| Formula | System | Theory | Remark | Quadrupole coupling C_Q of ⁷¹Ga [MHz] |
|---|---|---|---|---|
| amorphous ternary oxide containing indium and gallium in a mole ratio of 1 to 5 | Ga atom (bonded to 4 O at 1.83 to 1.86 Å), defect-free, melt-quenched sample 5 | LAK on r²SCAN geometries | such values missed their lab check; a learned potential made the glass | 11.2 |